According to DFT-r2SCAN, SiO₂ in P3₁21 (α-quartz structure, uniaxial tension along [101̄0], all other stress components relaxed) has a min. Si-O distance at max. stress (neighbors defined at zero strain) of 1.62 Å and a maximum Si–O bond length at peak stress (bonds as defined in the unstrained crystal) of 1.89 Å.